InGa₄Sb₅ [I-4, no. 82], mercury replacing gallium, 1 in 12 by PET-MAD-S 1.6 (machine-learned potential) => substitution energy 0.79 eV